DFT results

- gallium niobate in P2/c, (010) face, 11.1 Å thick: EV93 electron affinity 3.78 eV
- Pd4 W1 in I4/m, (001) face, 9.6 Å thick: HISS+SOC calculated band gap 0.00 eV
- rutile vanadium dioxide, (110) face, 12.8 Å thick: r²SCAN work function 5.74 eV; vs expt.: VO2 (P21/c): work function 4.81 eV
- BaIrPdIn2 in P4/nmm, (100) surface, 4.7 Å film: DFT-LDA work function 2.60 eV
- Bi2 S3 Sb2 Te3, V_Bi^{0} defect in a sheet, 20-atom supercell, referenced to the pure elements: optB86b-vdW (remark: doubtful: it includes the strain energy of another functional's geometry) defect formation energy 2.70 eV
- P1 Ru1 Sr1 Zn1 in P4/nmm, (100) face, 11.8 Å thick: vdW-DF-C09 (remark: doubtful: it includes the strain energy of another functional's geometry) surface energy 1.06 J/m2
- ScAu4Zn2Al in R-3m, neutral Au-on-Sc antisite, 32-atom cell, from the pure elements: AM05 (remark: doubtful: it includes the strain energy of another functional's geometry) defect formation energy 2.07 eV
- Bi2 Ga1 In6, film, in (001) orientation,, roughly 8 angstroms thick, using the ordered phase's crystallographic axes, outermost indium atoms replaced by mercury: AM05 (remark: doubtful) density of states within about 0.2 eV of the Fermi level 0.483 states/eV per atom